DFT results

We ran r2SCAN meta-GGA on P at the Σ11 (332)[1-10] symmetric tilt grain boundary in fcc Cu (one solute atom per 1.20 nm²) (remark: not checked against measurements) and found that its energy change on moving the solute from a substitutional site in bulk Cu to its most stable site on either fracture surface is -1.42 eV.